crystal & space group & system & functional & remark & result \\
\hline
2H-WTe₂ & P6₃/mmc & Sb_Te, on 1 of 16 sublattice sites & DFT-LDA & doubtful: it includes the strain energy of another functional's geometry & substitutional energy 1.14 eV \\
Sc₄ZnC₂Bi & P-6m2 & (11-20) slab, d_slab = 6.7 Å & r²SCAN+rVV10 & - & WF 3.07 eV \\
NiScGe & Pnma & (010) slab, d_slab = 6.1 Å & r2SCAN meta-GGA & - & mean density of states in a window of roughly ±0.2 eV centred on E_F 0.571 states/eV per atom \\
CuYSrSeTe₂ & Cmcm & Ni_Cu, on 1 of 6 sublattice sites & r2SCAN meta-GGA & - & substitutional energy 0.57 eV \\
Rb2TiBr4I2 & C2/m & (010) surface, 11.2 Å film & HSE06 hybrid DFT & - & mean nearest-neighbor separation 2.818 Å; height difference between the highest and lowest nuclei in the film 11.25 Å; minimum interatomic distance 2.455 Å \\
Ca3N2 & P-3m1 & (11-20) surface, 11.5 Å film & HSE06 hybrid DFT & - & E_vac − E_VBM 3.23 eV \\
Al₃AgNi & R3m & (11-20) slab, d_slab = 8.5 Å & BEEF-vdW & doubtful: it includes the strain energy of another functional's geometry & surface energy γ 1.17 J/m2 \\
RbBaBr3 & Pmmn & - & DFT-LDA & - & effective mass of electrons 0.36 m₀ \\